Calculated properties

At the r2SCAN level, MoPd3 in P63/mmc shows a D(E) averaged from about 0.4 eV below to about 0.4 eV above EF of 0.901 states/eV per atom and a highest Γ-point phonon frequency of the simulation cell of 232.2 cm⁻¹.

At the PBEsol level, La2YSnN in P4/mmm shows a volume of 24 Å³ per atom.

At the HSE06 level, Ru4CuAl5 in P4/mmm shows a calculated energy band gap of 0.0 eV.

According to HSE06, Ta3MnRh4 in I4/mmm has a net magnetic moment μ of 0.5 μ_B/atom.

According to r2SCAN, TaIrSi in F-43m (remark: without LO-TO splitting) has a highest phonon wavenumber at q = 0 (without LO–TO splitting) of 288 cm⁻¹.

According to HSE06, kesterite Ag2ZnSnTe4 has a formation energy from the elements of -0.3 eV per atom.

According to BEEF-vdW, ordered InP0.2Sb0.8 in R3m (+3% biaxial strain in the (0001) plane) has a volume of 37 Å³ per atom.

At the r2SCAN level, CsTiO6I in P312 (remark: without LO-TO splitting) shows a highest phonon wavenumber at q = 0 (without LO–TO splitting) of 692 cm⁻¹.